Simulation summary

pristine (100) surface of TiN, Mo(CO)6 adsorbed on a full inhibitor layer of bis(dimethylamino)dimethylsilane (bound by SiMe2(NMe2)2 → SiC4H12N* + C2H6N*; 1.1 per nm²), less one molecule per cell,, 1.78 nm² supercell | r2SCAN+rVV10 (remark: not checked against measurements; its electronic state is in doubt) | molecular E_ads, negative for exothermic adsorption: -1.81 eV
amorphous HfO2 with 6.7×10¹⁴ OH/cm², tetrakis(dimethylamido)hafnium adsorbed on a full inhibitor layer of p-toluidine (bound by toluidine + OH* → C7H8N* + H2O; 4.2 per nm²), 1.19 nm² supercell | ωB97M-V//r2SCAN+rVV10 (remark: not checked against measurements; one patch of a glass that a learned potential made) | molecular E_ads, negative for exothermic adsorption: -0.77 eV